Simulation summary

* K₂PdBr₃F (Amm2, No. 38): hybrid DFT (HSE06) calculated E_gap 2.40 eV
* chalcopyrite cadmium tin phosphide (I4̄2d, No. 122): hybrid DFT (HSE06) calculated E_gap 1.17 eV [lab value: band gap 1.14 eV]
* Na5S2Br (P3m1): hybrid DFT (HSE06) calculated E_gap 3.07 eV
* strontium hydride fluoride (SrHF) (P4₂/mmc, No. 131): hybrid DFT (HSE06) calculated E_gap 3.92 eV
* Li₂BeZnSb₂ (P4̄m2, No. 115): hybrid DFT (HSE06) calculated E_gap 1.13 eV
* RaBaS2 (R-3m): hybrid DFT (HSE06) calculated E_gap 3.22 eV
* Rb₂AgAsCl₆ (Fm3̄m, No. 225): an optimally tuned hybrid with spin-orbit coupling calculated E_gap 2.85 eV
* V₂Ga₅ (P4/mbm, No. 127): DFT (r2SCAN) calculated E_gap 0.00 eV [lab value: band gap 0 eV (Mn2Hg5 type, a metal, no gap)]